Calculated properties

## In at the Σ27 (115) symmetric tilt grain boundary (tilt axis [1-10]) in fcc Cu, substituting for Cu 1.0 Å from the boundary plane, one solute atom per 1.00 nm²
DFT-r2SCAN results
remark: this method missed its lab check
impurity segregation energy with respect to the substitutional position in bulk Cu (negative = attractive): -0.37 eV

## Mo-segregated Cu(111)/Ru(0001) coincidence interface, substituting on the most open Cu site, one solute atom per 0.72 nm², matched at 13:12 surface cells, rotated by 16.1°, Ru strained by -2.7% and -2.7%
DFT-r2SCAN results
remark: not checked against measurements; an idealized interface, with no sites tried inside the Ru
impurity segregation energy with respect to the substitutional position in bulk Cu (negative = attractive): -1.27 eV

## gallium at the coincidence-lattice interface of copper (111) with the titanium-terminated (111) face of TiN, substituting for Cu 1.1 Å from the interface plane, one solute atom per 0.66 nm², matched at 4:3 surface cells, rotated by 30°, TiN strained by -2.4% and -2.4%
DFT-r2SCAN results
remark: not checked against measurements; an idealized interface, with no sites tried inside the TiN
impurity segregation energy with respect to the substitutional position in bulk Cu (negative = attractive): -0.31 eV

## Ge at the coincidence interface of Cu(111) with N-terminated WC-type TaN(0001), substituting on the most compressed Cu site, one solute atom per 0.66 nm², matched at 4:3 surface cells, rotated by 30°, TaN strained by -0.6% and -0.6%
DFT-r2SCAN results
remark: not checked against measurements; an idealized interface, with no sites tried inside the TaN
impurity segregation energy with respect to the substitutional position in bulk Cu (negative = attractive): -0.02 eV